trigonal GaIn₃SSe₃ (space group P3m1), -1.5% (0001) biaxial strain by HSEsol => calculated direct band gap 1.401 eV